compound & system & method & greatest force pulling the SiF back [eV/Å] & rise of the SiF at the greatest force [Å] & angle of its flight from the normal (as the SiF comes clear) [degrees] & kinetic energy of its lateral motion (as the SiF comes clear) [eV] & kinetic energy of its rotation and vibration (as the SiF comes clear) [eV] & kinetic energy of the slab (as the SiF comes clear) [eV] \\
\hline
α-cristobalite SiO2(101) with 4.9 × 10¹⁴ F atoms/cm² & recoil ejection of SiF from the surface, kick 50° from the outward normal at a random open azimuth to the group SiF as a whole, which has 3 Si-O bonds to the surface and whose Si lies 1.45 Å below the highest atom, 1.63 nm² cell at 0 K, one trajectory after a recoil of 29.55 eV & r2SCAN molecular dynamics & 9.38 & 0.66 & 68 & 7.76 & 0.10 & 3.16 \\